{"compound": "gaseous HfCl3(StBu)⁺", "system": "doublet, cation of: (tert-butanethiolato)trichlorohafnium", "method": "ωB97X-D3(BJ)", "widest Cl–Hf–S angle [deg]": 109}